First-principles data

Crystal  Symmetry  System  Method  Remark  Result  measured
HfZrAsP  P-3m1  Ti substituting for Hf, 1 in 8  PET-OMAD-S (machine-learned potential)  -  substitution energy 0.28 eV  -
orthorhombic YPdGe2  Cmcm, orthorhombic  -  SevenNet-l3i5 (machine-learned potential)  without LO-TO splitting  highest zone-center phonon frequency 244 cm-1  -
monoclinic Nb3W4Mo4  C2/m, monoclinic  (100) face, 14.3-Å-thick slab  r2SCAN+D3(BJ)  -  work function 4.32 eV  -
monoclinic LaIn3Bi2  C2/c, monoclinic  (001) face, 4.6-Å-thick slab  optPBE-vdW  doubtful: it includes the strain energy of another functional's geometry  surface energy 0.50 J/m2  -
TiWO3  C2/m  (100) surface, 10.4 Å film  LDA+U  -  work function 4.53 eV  -
trigonal SnHgS2  P-3m1, trigonal  (11-20) face, 10.9-Å-thick slab  HSE06  -  calculated band gap 0.00 eV  -
tetragonal Co4PdAl5  P4/mmm, tetragonal  (101) face, 5.5-Å-thick slab  BEEF-vdW  -  density of states within about 0.2 eV of the Fermi level 0.627 states/eV per atom; spin polarisation near the Fermi level -25.27 %; largest spin moment on one atom 1.544 μB  -
L10 CoPt  P4/mmm, tetragonal  -  BLYP  -  calculated band gap 0.00 eV  CoPt (phase not stated): band gap = 0 eV (metallic, no gap)
tetragonal TiCoAl5  P4/mmm, tetragonal  -  HSE06  -  density of states within about 0.4 eV of the Fermi level 0.256 states/eV per atom  -
Ba3CaPt6Cu2  R3m  -  SevenNet-0 (machine-learned potential)  -  transverse speed of sound in a polycrystal 1.552 km/s; elastic Debye temperature 189.4 K  -
tetragonal Hf2MnB2  P4/mbm, tetragonal  (101) face, 8.7-Å-thick slab  r²SCAN  -  density of states within about 0.2 eV of the Fermi level 0.431 states/eV per atom; spin polarisation near the Fermi level -7.08 %; largest spin moment on one atom 3.820 μB  -
tetragonal Ag3GeS4  I-42m, tetragonal  neutral He in an interstitial position (He_i), cell size N_atoms = 32  mBEEF  -  density of states within about 0.4 eV of the Fermi level 0.529 states/eV per atom  -
rhombohedral VHf2TaC4  R-3m, rhombohedral  neutral N in an interstitial position (N_i), 32-atom host supercell, chemical potentials taken from the elemental phases  r²SCAN  -  formation energy 2.24 eV  -
tetragonal sodium zinc antimonide  P4/nmm, tetragonal  neutral Na vacancy (VNa), 24-atom supercell at -1.5% equibiaxial strain parallel to (001), pure elements as reservoirs  PET-OMAD-S (machine-learned potential)  -  formation energy 1.15 eV  -
monoclinic AlB2P2As  C2, monoclinic  (100) face, 15.4-Å-thick slab  vdW-DF3-opt1  -  ionization energy 5.02 eV  -
TiNbCN  C2/m  Mn substituting for Ti (next to 5 C and 1 N), 1 in 12  r²SCAN  -  density of states within about 0.4 eV of the Fermi level 0.369 states/eV per atom; spin polarisation near the Fermi level 4.04 %; net spin moment of the cell 3.879 μB; largest spin moment on one atom 3.366 μB  -
monoclinic Y6C2N  C2/m, monoclinic  neutral C vacancy (VC), 36-atom host supercell, chemical potentials taken from the elemental phases  r²SCAN  -  formation energy 1.99 eV  -
orthorhombic ordered Sn0.5Ge0.5Te  Pmc21, orthorhombic  nanosheet, 2 monolayers  rVV10  doubtful: the cells may differ in a second way, such as a distortion that only some of them made, so their differences needn't come from the stated change  calculated smallest direct gap 0.682 eV  -
orthorhombic Ti2N2S  Cmc21, orthorhombic  (010) face, 11.8-Å-thick slab  optB88-vdW  -  calculated band gap 1.46 eV  -
orthorhombic Zr2ZnIn  Pmmm, orthorhombic  -  PET-OMAD-S (machine-learned potential)  -  volume 19.5 Å³/atom  -
Mn2Ga2Se5  P-3m1  sheet, 1 layer  r²SCAN  not the ground state; doubtful: it includes the strain energy of another functional's geometry  formation energy -0.79 eV/atom  -
monoclinic SrHOI  C2/m, monoclinic  substitutional La on the Sr site (LaSr), 1-in-8 replacement  TM  doubtful: the moment doesn't fit the electron count, so bands are partly filled on this k-mesh  calculated widest gap near the Fermi level 3.950 eV; calculated gap between filled and empty levels 0.000 eV  -
monoclinic GaAl2PSb2  Cm, monoclinic  neutral Sb vacancy (VSb), 30-atom host supercell, chemical potentials taken from the elemental phases  GGA-PBEsol  doubtful  formation energy 2.82 eV  -
monoclinic ordered Al1.5Ga0.5S3  Cm, monoclinic  -  HSE06  -  calculated band gap 3.94 eV  -
monoclinic CaMgO4  P21/c, monoclinic  -  HSE06+BSE  -  binding energy of the lowest direct exciton 2.907 eV; energy of the lowest bright exciton 5.179 eV; refractive index at 589 nm with excitons 1.800  -
tetragonal U2SbN2  I4/mmm, tetragonal  (100) face, 3.8-Å-thick slab  r²SCAN  -  work function 4.15 eV  -
rhombohedral Ca4MgTe5  R-3m, rhombohedral  neutral Te vacancy (VTe) (site 1 of 3), 30-atom host supercell, chemical potentials taken from the elemental phases  PET-MAD-S 1.6 (machine-learned potential)  -  formation energy 4.37 eV  -
orthorhombic Mg3WN3  Cmcm, orthorhombic  (001) face, 11.1-Å-thick slab  vdW-DF3-opt2  -  work function 3.58 eV  -
Fe5Al8  I-43m  Pt substituting for Fe (12-fold site), 1 in 10  GGA-PBEsol  -  substitution energy -0.79 eV  -
Ca5Ag  C2/m  -  OFR2  -  density of states within about 0.2 eV of the Fermi level 1.038 states/eV per atom  -
Zn2SeTe  I-42d  (110) surface, 10.4 Å film  SOGGA  -  electron affinity 3.72 eV  -
CaAu2In  P63/mmc  -  SevenNet-l3i5 (machine-learned potential)  -  elastic constant C44 20.32 GPa; Poisson's ratio (Hill average) 0.367; longitudinal speed of sound in a polycrystal 3.010 km/s; transverse speed of sound in a polycrystal 1.381 km/s; elastic Debye temperature 162.7 K  -